Ag on Al's site in wurtzite AlN (P63mc) (charge -1, spin 1/2, about C3v symmetry, nucleus: N with 3 Al at 1.81 to 1.84 Å and 1 Ag at 2.18 Å, 3.49 Å from the atom with the most spin, mean of 3 alike) was studied in PBEsol on HSE06 geometries, where its ¹⁴N isotropic hyperfine coupling constant equals 1.89 MHz, its axial part b of the ¹⁴N hyperfine interaction (A∥ = a_iso + 2b) equals 3.50 MHz, its ¹⁴N NQCC equals 1.11 MHz and its N↑ − N↓ in the atom's Voronoi cell equals 0.070 electrons.